Calculations on a surface O atom (bonded to H and Hf, and to Zr of the adsorbate; 0.1 Å below the adsorbate-free surface's top heavy atom) beside the adsorbed product of the step O-H* + Zr(NMe2)4 → O-Zr(NMe2)3* + HNMe2 on hydroxylated monoclinic HfO2(-111), with 2.3 terminal OH, 2.3 bridging OH and 2.3 H2O per nm² (coverage 0.76 per nm²) with HSE06 ΔSCF on r2SCAN+rVV10 geometries (remark: its lab check passed, but had no case like this; the product may have lower forms) yield a BE(O 1s) relative to E$_{vac}$ of the surface prior to adsorption (single-line experimental calibration) of 536.53 eV and an O 1s relative binding energy (substrate line set to zero) of 1.81 eV.
Calculations on a surface O atom (bonded to H and Si, and to In of the adsorbate; 3.4 Å below the adsorbate-free surface's top heavy atom) beside intact adsorbed InCl3 on (101) face of alpha-cristobalite SiO$_{2}$ with 2.4 O-bound trimethylsilyl groups and 2.4 OH groups per square nanometre (at a coverage of 0.61/nm²) with HSE06 ΔSCF on r2SCAN+rVV10 geometries (remark: its lab check passed, but had no case like this; one of several forms of this termination) yield a BE(O 1s) relative to E$_{vac}$ of the surface prior to adsorption (single-line experimental calibration) of 539.01 eV and an O 1s relative binding energy (substrate line set to zero) of 1.78 eV.